DFT results

DFT-PBEsol predicts that MgAlInSnO6 [R3] has a formation energy of -2.23 eV atom⁻¹. r²SCAN+rVV10 predicts that HfZrTaTe4Se2 [Cm] has a formation energy of -0.96 eV atom⁻¹. r²SCAN+SOC gives GaAl4AsSb4 [Imm2] (remark: doubtful: it includes the strain energy of another functional's geometry) a formation energy of -0.30 eV atom⁻¹. SevenNet-0 (machine-learned potential) predicts that VIr2Se6 [C2/m] has a formation energy of -0.39 eV atom⁻¹. TM predicts that TlHgAsS3 [Cmce] has a formation energy of -0.27 eV atom⁻¹. DFT (r2SCAN) predicts that IrPtSi [F-43m] has a formation energy of -0.73 eV atom⁻¹. DFT-PBEsol predicts that ordered In0.5Al0.5ScO3 [Cm] has a formation energy of -2.90 eV atom⁻¹. DFT-PBEsol gives Fr2HCl [R-3m] a formation energy of -1.01 eV atom⁻¹. hybrid DFT (HSE06) predicts that YSc2Al6 [P6/mmm] (remark: doubtful: it includes the strain energy of another functional's geometry) has a formation energy of -0.52 eV atom⁻¹. MACE-MPA-0 (machine-learned potential) predicts that Mn3Co2IrSi6 [C2/m] has a formation energy of -0.45 eV atom⁻¹. DFT (LDA) gives InSbTe4 [C2/m] a formation energy of -0.13 eV atom⁻¹. hybrid DFT (HSE06) gives ordered Rb0.5K0.5AgTe [P-3m1] a formation energy of -0.77 eV atom⁻¹.